crystal  symmetry  method  density [g/cm³]  energy above competing phases [meV/atom]  cohesive energy [eV/atom]  states at Fermi level [per eV per atom]
ZrGe7  Cmcm  r²SCAN  5.93  38  4.30  0.12